Calculated properties

At the PET-OMat-S (machine-learned potential) level, Rb2Pt3S4 (Fmmm) shows a ΔHf of -0.72 eV atom⁻¹. According to WC, Ta3Zn (Pm-3n) (remark: doubtful: it includes the strain energy of another functional's geometry) has a ΔHf of 0.07 eV atom⁻¹. At the DFT (r2SCAN) level, W2Rh4CuNi (P4/mmm) (1 + 1 superlattice) shows a ΔHf of -0.17 eV atom⁻¹. According to DFT (PBEsol), BaNiS3 (P63/mmc) has a ΔHf of -1.00 eV atom⁻¹. At the DFT (r2SCAN) level, ordered RbAl0.5Ga0.5S2 (C2) (1:1 superlattice) shows a ΔHf of -1.35 eV atom⁻¹. At the WC level, Y3Ru2Zn (P4/mmm) (remark: doubtful: it includes the strain energy of another functional's geometry) shows a ΔHf of -0.35 eV atom⁻¹. According to hybrid DFT (HSE06), L12 NbCo3 (Pm-3m) (remark: doubtful: it includes the strain energy of another functional's geometry) has a ΔHf of 0.30 eV atom⁻¹. Measurements on NbCo3 (phase not stated) find a formation enthalpy of -14.1 kcal/mol, or -0.153 eV/atom (298 K). At the hybrid DFT (HSE06) level, ZrGa2-type TiAl2 shows a ΔHf of -0.48 eV atom⁻¹.